First-principles data

α-cristobalite SiO2(101) with 4.9 single silanols per nm², band of the antisymmetric deformation of CH3 bonded to N (4 modes per cell) at the reacting site after the step O-HfCl3* + Me2NNH2 → O-HfCl2(NHNMe2)* + HCl (earlier: HfCl4 binds at O-H and loses Cl as HCl), 1.6 nm² cell; r²SCAN+rVV10 (remark: such values missed their lab check in r2SCAN+rVV10; the product may have lower forms); lowest harmonic frequency in the band 1468 cm^-1; max. harmonic freq. in the band 1495 cm^-1